Calculations on the (0001) surface plane of W-Al compound WAl₅ (P6₃22) (top layer 3 Al, then WAl₂) with r2SCAN yield an E_vac − EF of 4.32 eV.

With r2SCAN+rVV10, we obtain for the (0001) surface plane of Tb-Fe-Bi compound Tb₆FeBi₂ (P6̄2m) (top layer Tb₃Bi₂, then Tb₃Fe) an E_vac − EF of 3.35 eV.